Compound	Case	Method	Remark	Result
a-In–Ga–Zn–O with cation ratio In:Ga:Zn = 4:1:1	In atom (with a share of the trapped electrons; neighbours O at 2.08, 2.10 and 2.15 Å; nearest metal In at 2.86 Å; 1.48 Å from the defect) at an O vacancy (charge 0; the missing O was bonded to 3 In; nearest metals In at 1.5 Å, In at 1.9 Å, In at 2.9 Å, In at 3.5 Å and In at 3.7 Å)	r2SCAN	not checked against measurements; a learned potential made the glass; the structure isn't a minimum in HSE06; with the core hole its sign may differ	ΔE_B(In 1s, initial state) with respect to the pristine-film In average 0.14 eV; initial-state chemical shift of the In 1s XPS binding energy from the same atom's defect-free value 0.56 eV
wurtzite AlN with Mg on 16.7% of the cation sites and Si on 16.7% of the cation sites	(0001) film at +1% biaxial strain, one quasi-random Al32Mg8Si8N48 cell	r²SCAN+rVV10	-	mean Al charge state from Bader partitioning, positive for electron loss 2.50 e; mean Mg charge state from Bader partitioning, positive for electron loss 1.70 e; mean Si charge state from Bader partitioning, positive for electron loss 3.14 e; mean N charge state from Bader partitioning, positive for electron loss -2.47 e
polar Pca2₁ phase of HfO₂ with 6.25 cat.% Gd and compensating vacancies on 1.56% of O sites	coherently strained (111) film, +3% biaxial, disorder represented by one Hf₃₀Gd₂O₆₃ quasirandom cell, single ferroelectric domain, 1-axis long, 3-axis parallel to the fluorite-referenced polarization	r²SCAN+rVV10	not checked against measurements; functionals disagree widely	effective piezoelectric coefficient d33,f of a clamped film along the film normal 0.42 pm/V
a shorted capacitor of tetragonal (P4mm) KNbO3 (001) between Rh(001) electrodes	17 cation planes thick, ending in NbO2, fcc Rh strained to fit the film, abrupt single-domain model	PBEsol with a finer k-mesh on r²SCAN+rVV10 geometries	the same calculation in HSE06 missed its lab check; sensitive to the k-mesh; carriers spilled into the film in r2SCAN+rVV10, so barriers and fields reflect a pinned band edge, not the interface	conduction-band offset from the electrode Fermi level (P away from the interface) 0.10 eV; Φ_n (P pointing toward the interface) -0.37 eV; p-type SBH (polarization away from the interface) 1.45 eV; p-type SBH (polarization into the interface) 1.91 eV